Simulation summary

formula & system & functional & remark & result \\
\hline
the reaction IrCp(CO)2* → IrCp(CO)* + CO* on Ir(111) precovered with 5.6 NH per nm² & 1.61 nm² cell & rev-vdW-DF2 & this method missed its lab check on clean surfaces' barriers; the layer rearranges into a lower form than its reference; the layer has a lower arrangement that the search missed; counts from the reactant's rearranged layer; the top may be too high, as its layer is in a higher form than the reactant's; the search may have missed a lower arrangement of the layer & activation barrier from the adsorbed reactant 0.60 eV \\
the reaction Mo(CH2CHCH2)Cp(CO)2* → MoCp(CO)2* + CH2CHCH2* on Mo(321) precovered with 10.8 H per nm² & 1.67 nm² cell & optB88-vdW//rev-vdW-DF2 & the same calculation in rev-vdW-DF2 missed its lab check on clean surfaces' barriers; an adsorbate's ring lies on the surface, and has nearly left its metal & activation barrier from the adsorbed reactant 0.38 eV \\
reaction Ru(cod)(CO)3* → Ru(cyclo[CCH2CH2CHCHCH2CH2CH])(CO)3* + H* on Ru(0001) precovered with 10.1 H per nm² & 1.59 nm² cell, cod: 1,5-cyclooctadiene & optB88-vdW//rev-vdW-DF2 & the same calculation in rev-vdW-DF2 missed its lab check on clean surfaces' barriers; a bond is so stretched that an adsorbate may be little more than its pieces; a ligand is bound by another atom than usual; the barrier may be far too high, as the path may not begin at the reactant's lowest pose; the search may have missed a lower arrangement of the layer; only an estimate, as no saddle converged & activation barrier from the adsorbed reactant 0.55 eV \\
reaction HI* → H* + I* on Rh(111) precovered with 1.3 hfac per nm² & 1.57 nm² cell, hfac: hexafluoroacetylacetonate & r2SCAN+rVV10//rev-vdW-DF2 & the same calculation in rev-vdW-DF2 missed its lab check on clean surfaces' barriers; the saddle is mainly another motion than the bond's breaking; the slab's lower magnetic state isn't used & activation barrier from the adsorbed reactant 0.03 eV; reverse activation barrier from the separately adsorbed products 2.08 eV \\